HSE06 hybrid DFT run on Mo2SiP [Pmc21], 1:1 superlattice finished: calculated bandgap = 0.00 eV
r2SCAN+D3(BJ) run on PNCl2 [Cmc21] finished: CBM effective mass = 1.70 m0